First-principles data

| formula | space group | case | theory | remark | result |
|---|---|---|---|---|---|
| cubic ZrO2 | - | - | r2SCAN | doubtful: it includes the strain energy of another functional's geometry | energy relative to the P42/nmc structure 32.98 meV/atom |
| InScN2 | P3m1 | - | rev-vdW-DF2 | - | electron effective mass 0.20 m_e |
| MgSc2S4 | Fd-3m | started as Fd-3m | r2SCAN | - | energy relative to the I41/amd structure 0.07 meV/atom |
| ScIn2GaO6 | R3 | - | MACE-MPA-0 (machine-learned potential) | - | bulk modulus 161 GPa |